Calculated properties

[DFT-r2SCAN] gallium nitride (GaN), defect pair of lithium incorporated on the gallium sublattice and aluminum incorporated on the gallium sublattice, N↑ − N↓ equivalent to 1 μB at q = -1 and 0 μB at q = -2: mass-weighted atomic displacement between the relaxed -1 and -2 charge states = 1.43 amu^½ Å, largest atomic displacement between the -1 and -2 charge states = 0.19 Å
[r2SCAN on HSE06 geometries] rutile titanium dioxide (#136), palladium incorporated on the titanium sublattice, charge -2, spin 1, about D2h symmetry, nucleus: Ti with 6 O at 1.86 to 2.00 Å, 3.57 Å from the atom with the most spin, mean of 4 alike (remark: not checked against measurements): ⁴⁷Ti QCC = -27.9 MHz
[binary-encounter-Bethe (BEB) theory on Hartree-Fock orbitals with an ωB97M-V threshold] gaseous SiH(OEt)3, name: triethoxysilane (remark: this method missed its lab check): total electron ionization (EI) cross-section maximum = 22.6 Å²
[r2SCAN on r2SCAN+rVV10 geometries] fluorinated monoclinic HfO₂(1̄11) surface (18.3 F/nm²), intact adsorbed TaCl5, coverage 0.76 × 10¹⁴ cm⁻² (remark: the surface is metastable, as it has a lower form; partly dissociated, with a bond stretched by over 18%; a bond of the surface opens): ΔE_vac relative to the adsorbate-free surface = -0.92 eV
[r2SCAN+rVV10] CuCl₂(001) surface, ligand transfer Cl* + Sn(acac)2 → acac* + SnCl(acac), which hands acac to a top Cu atom (originally bonded to 4 Cl), 1.67 nm² supercell (remark: a lower magnetic state may exist; its electronic state is in doubt; the product has a lower form): new O–Cu bond length in the product = 1.96 Å
[DFT-PBEsol] ZrO₂ (Pca2₁), polar-phase (011) in-plane lattice, ε_∥ = -2%, this phase in its lowest-energy epitaxial orientation (remark: not checked against measurements): minimum pseudocubic lattice parameter = 5.058 Å, b_pc (a_pc ≤ b_pc ≤ c_pc) = 5.062 Å, longest edge of the pseudocubic cell = 5.152 Å
[r2SCAN+rVV10] ferroelectric Pca2_1 Hf₀.₅Zr₀.₅O₂(001) film sandwiched between W(110) electrodes under short-circuit conditions, 8 cation planes thick, ordered alloy, bcc W strained to fit the film, abrupt single-domain model, polarization counted from cubic fluorite, with Mg in place of all the outermost cations and 1 O removed for each outermost cation at its top interface, polarized toward the top interface, at the interface that the polarization points toward (remark: not checked against measurements; the film became distorted at an interface; the film reconstructed here): interfacial Mg–W contact density (Mg in the film, W in the electrode) = 20.2 per nm², minimum Mg(film)–W(electrode) interatomic distance d_min = 2.98 Å, average contact length d_avg from magnesium in the film to tungsten in the electrode = 3.26 Å
[optB86b-vdW] parallel bilayer of H-WTe2 on HfS2 in AbC CaC stacking, site letters run upward, cations lowercase and anions uppercase, layers constrained to equal in-plane lattice constants (remark: not checked against measurements; rough, as the gap is nearly or fully closed): electrostatic potential jump from the vacuum below to the vacuum above = 468.4 mV
[r2SCAN with HSE06 band edges + a hydrogenic model with r2SCAN's band mass] zincblende zinc sulfide, yttrium incorporated on the zinc sublattice (remark: the host's gap may be too narrow; this method missed its lab check): donor level (+1/0) above E_v = 3.34 eV, donor level (+1/0) below E_c = 0.04 eV
[RPBE//r2SCAN+rVV10] initially bare Al(100), after adsorbing 9.4 S per nm², removal of one surface atom as Al(g), 1.27 nm² cell (remark: not checked against measurements; a rebuilt layer, which a real surface needn't reach; an upper bound): lowest-energy removal cost among the sites examined, any ligands taken off the surface = 3.10 eV
[r2SCAN+rVV10] initially unpassivated molybdenum (211) surface with nitrogen adsorbed to an areal density of 2.1 atoms/nm², 0.97 nm² supercell (remark: from a provisional projection; its electronic state is in doubt; r2SCAN+rVV10's magnetism here may be an artefact): N-Mo ICOHP (avg.), added N attached to 4 Mo = -4.14 eV, ICOBI-derived mean bond order of N–Mo bonds formed by added N having 4 Mo in the first coordination shell = 0.61
[r2SCAN+rVV10] hydroxylated (101) face of α-cristobalite SiO₂ with 4.9 OH nm⁻² present as single silanols, band of the O-H stretch of hydrogen-bonded OH bonded to Si (one mode per cell) at the reacting site after the step Hf-O-H* + SiMe3(NMe2) → Hf-O-SiMe3* + HNMe2 (earlier: HfCl4 binds at O-H and loses Cl as HCl, then H2O replaces the grafted group's Cl with OH, releasing HCl (three times)), 1.6 nm² surface cell (remark: not checked against measurements; the product may have lower forms): IR intensity per cell from the dynamic dipole normal to the surface = 150 km/mol
[optB86b-vdW on r2SCAN geometries] nickel disilicide (NiSi₂) (#225), neutral nickel vacancy defect (remark: not checked against measurements): defect formation energy with the Ni chemical potential set to bulk Ni = 2.18 eV
[DFT-r2SCAN] zinc selenide (ZnSe), defect pair of an interstitial hydrogen atom and chlorine incorporated on the selenium sublattice, charge 0, C2v symmetry, atom: the defect's H, with 2 Zn as neighbours: largest principal self-force constant with all other atoms frozen = 9.69 eV/Å², on-site IFC (intermediate axis, other atoms fixed) = 2.29 eV/Å², lowest eigenvalue of the single-atom Hessian (all other atoms frozen) = 1.38 eV/Å², E_ZP(H) − E_ZP(D) in the harmonic approximation = 54 meV
[DD-r2SCAN] IGZO (InGaZnO₄) (#10), defect pair of a zinc antisite on the gallium site and magnesium incorporated on the zinc sublattice, cation-ordered structure, total magnetic moment 1 μB for q = 0 and 0 μB for q = -1: mass-weighted atomic displacement between the relaxed 0 and -1 charge states = 2.87 amu^½ Å, largest atomic displacement between the 0 and -1 charge states = 0.16 Å
[DFT-HSE06] gallium arsenide (GaAs), vanadium incorporated on the gallium sublattice, charge 0, spin 1, about Td symmetry, nucleus: As with 3 Ga at 2.45 to 2.46 Å and 1 V at 2.47 Å, 2.47 Å from the atom with the most spin, mean of 4 alike (remark: the isotropic part lacks core polarization; in a test radical the isotropic part was over 25% off the all-electron value): isotropic part of the ⁷⁵As hyperfine interaction = -53.4 MHz, ⁷⁵As anisotropic hyperfine constant b (A∥ = a + 2b) = -8.48 MHz
[r2SCAN molecular dynamics] a-Si₃N₄ with F and NH after structural rearrangement, one impact of a neutral 15 eV Ar atom, incident along the surface normal, impact point 0.1 Å from the centre of the widest gap among the topmost atoms, path 0.24 Å from H at 1.7 Å below the top and 0.37 Å from N at 2.5 Å below the top, substrate at 0 K, depths relative to the highest host atom, positive downward (remark: the total energy wasn't well conserved; one trajectory, not a mean; a learned potential made the glass): potential energy change ΔV at 278.4 fs along the trajectory = 3.87 eV
[DD-RSH-CAM] MgZnSe2 (P-4m2), As on Se's site, an ordered alloy (remark: this method missed its lab check on levels): zero-phonon line for electron capture in charge state 0 = 2.12 eV, Franck-Condon shift d_FC for capture of an electron by a center of charge 0 = 0.59 eV, average phonon energy for electron capture in charge state 0 = 30 meV, HR factor S, lower limit (e⁻ capture, charge state 0) = 19.8, classical CC-diagram barrier to nonradiative electron trapping by a defect of charge 0 = 0.99 eV, peak emission energy E_em for electron capture at charge 0 (if radiative) = 1.53 eV
[DFT-r2SCAN] WN (Pm-3m), Cr on W's site: Bader charge on Cr = 1.23 e, local magnetic moment on Cr = 1.87 μ_B, Ω_rel = -3.2 Å3, shortest Cr-N interatomic distance = 2.03 Å
[r2SCAN + transition-state theory with a kT/h prefactor] •Si≡C3 defect near the SiO₂/4H-SiC(112̄0) interface, 0.8 Å into the 4H-SiC from interface 1, total charge +1, reaction: Si-H + H in a bond of the channel → bare Si + H2 (remark: one path at one site in one model; the bonds that change differ from those named; the H2 is bound to the site; may include a change elsewhere in the stack; the same calculation in HSE06 missed its lab check): common logarithm of the forward rate coefficient in s⁻¹, with zero-point correction, at 125 °C = 1.4, common logarithm of the forward rate coefficient in s⁻¹, with zero-point correction, at 400 °C = 6.3, log10 of the reverse-reaction rate per second with zero-point vibrational energy correction, 125 °C = 3.4, log10 of the reverse-reaction rate per second with zero-point vibrational energy correction, 400 °C = 7.5
[ωB97M-V/SMD//B3LYP-D4] aqueous Cd(OH)(H₂O)₂-TeH + HCl reaction (Cd–Te cleavage, CdTe cluster model), 3 additional explicit water molecules, 1 M preassociated etchant, incoming ligand binds to the metal first (remark: this method missed its lab check; the metal has fewer neighbors than in many solids, so may react far more easily than its film; the metal may hold too few waters; ωB97M-V's barriers on metals are below measured ones): gas-phase electronic term ΔE‡_gas of the Gibbs energy of activation at 25 °C = 109.8 kJ mol⁻¹, solvation contribution to the Gibbs free energy of activation (implicit solvent, 25 °C) = -46.3 kJ mol⁻¹, zero-point correction to the Gibbs free energy barrier at 25 °C = -5.8 kJ mol⁻¹, thermal enthalpy correction to ΔG‡ (excluding ZPE) at 25 °C = 0.4 kJ mol⁻¹, -TΔS term in the Gibbs free energy barrier at 25 °C = -1.1 kJ mol⁻¹
[DFT-HSE06] Ge on Si's site near the interface of SiO2 on Si0.75Ge0.25(001) strained to Si, 5.8 Å into the amorphous SiO2 from interface 1, at a site bonded to 4 O, Fermi level at the VBM of Si0.75Ge0.25, against Ge and Si (remark: one site in one model; not checked against measurements): E_form(q = 0) = 3.68 eV
[r2SCAN+rVV10] amorphous hydrogenated silicon carbide (a-SiC:H) containing 42 at.% hydrogen (Si₄₀C₄₄H₆₀ model), reaction Si-CH3 + CH3OH → Si-OCH3 + CH4 of one molecule with one Si-CH3 bond, at one 1.85 Å bond picked for a low transition state, with the attacked Si bonded to 4 C, and the leaving C to 3 H and 1 Si at angles of 105°, 111° and 116° to the bond, in the product (remark: the glass is a bond-switching model): Bader atomic charge Q of the attacked silicon centre = 2.90 e, Bader charge q of the O from the incoming molecule = -1.39 e
[DFT-r2SCAN] GaSb:Be (F-43m, N_Be = 5.5×10²⁰ cm⁻³, 3.12% of Ga sites), periodic doping, neutral charge state, lattice vectors held at pristine r2SCAN+rVV10 values, SOC off (remark: not checked against measurements): E_VBM − E_F of the pure host at equal hole concentration with a homogeneous compensating background charge = 0.253 eV